Calculated properties

Formula, Symmetry, Theory, Real part of the relative permittivity at 633 nm, Im(ε) at 633 nm
monoclinic AgAu4Sn, C2/m, r2SCAN, -19, 14
orthorhombic Ba3Bi2F, Cmcm, r2SCAN+rVV10, 9.7, 4.4
cubic Y2ZnGa, Fm-3m, r2SCAN, 3.4, 25
Y2RhIrGa, Imm2, r2SCAN, 0.83, 12